[r²SCAN] strontium titanium nitride (Sr5Ti2N6) in P-1: B/G = 1.91, speed of sound (longitudinal) = 5.48 km/s, S-wave velocity VS = 3.04 km/s, average sound velocity = 3.39 km/s, θ_Debye = 388 K, κL,min = 0.95 W/m·K